Computed values

Within a photodiode's simulation (drift-diffusion, with HSE06's gap and carriers and r²SCAN's spectrum), Bi<sub>3</sub>AgO<sub>6</sub> (No. 10) is found to have a product of 3 dB bandwidth and QE of 0.00 GHz and a quantum efficiency η at λ = 850 nm of 0.00 %.
RuPSe (No. 14) was studied in a photodiode's simulation (drift-diffusion, with HSE06's gap and carriers and r²SCAN's spectrum), where its product of 3 dB bandwidth and QE equals 0.00 GHz.
Within a photodiode's simulation (drift-diffusion, with HSE06's gap and AMSET on r²SCAN's bands), ThCuTlSe<sub>3</sub> (No. 63) is found to have a product of 3 dB bandwidth and QE of 0.00 GHz.
Within a photodiode's simulation (drift-diffusion, with HSE06's gap and AMSET on r²SCAN's bands), cubic AlLaO<sub>3</sub> (No. 221) is found to have a product of 3 dB bandwidth and QE of 0.00 GHz and a quantum efficiency η at λ = 266 nm of 0.00 %.
MoTeSe (No. 164) was studied in a photodiode's simulation (drift-diffusion, with HSE06's gap and carriers and r²SCAN+rVV10's spectrum), where its product of 3 dB bandwidth and QE equals 0.00 GHz and its quantum efficiency η at λ = 850 nm equals 0.00 %.
Within a photodiode's simulation (drift-diffusion, with HSE06's gap and carriers and r²SCAN+rVV10's spectrum), BaSbO2Cl (Cmcm) is found to have a product of 3 dB bandwidth and QE of 0.00 GHz.
Within a photodiode's simulation (drift-diffusion, with HSE06's gap and AMSET on r²SCAN's bands), wurtzite-derived MoZn<sub>3</sub>N<sub>4</sub> is found to have a product of 3 dB bandwidth and QE of 0.00 GHz and a quantum efficiency η at λ = 355 nm of 0.00 %.
Th<sub>2</sub>O<sub>9</sub>P<sub>2</sub> (No. 64) was studied in a photodiode's simulation (drift-diffusion, with HSE06's gap and AMSET on r²SCAN's bands), where its product of 3 dB bandwidth and QE equals 0.00 GHz and its quantum efficiency η at λ = 248 nm equals 0.00 %.
antifluorite Be<sub>2</sub>C was studied in a photodiode's simulation (drift-diffusion, with HSE06's gap and AMSET on r²SCAN's bands), where its product of 3 dB bandwidth and QE equals 0.00 GHz and its quantum efficiency η at λ = 670 nm equals 0.00 %.
monazite-type CaSO<sub>4</sub> (No. 14) was studied in a photodiode's simulation (drift-diffusion, with HSE06's gap and AMSET on r²SCAN's bands), where its product of 3 dB bandwidth and QE equals 0.00 GHz and its quantum efficiency η at λ = 193 nm equals 0.00 %.